First-principles data

## Y$_2$CuAl$_3$ [Cm]
DFT-HSE06 results
electronic DOS in a window of about ±0.2 eV centered on the Fermi energy: 0.533 states/eV per atom
shear modulus (VRH average): 54.93 GPa
Hill-averaged Young's modulus: 133.4 GPa
Hill-averaged Poisson ratio: 0.214
longitudinal sound speed in the polycrystalline material: 5.885 km/s
polycrystalline transverse sound velocity: 3.549 km/s

## La$_2$Pt [I4/mcm]
DFT (LDA) results
ΔE$_f$: -0.7 eV/atom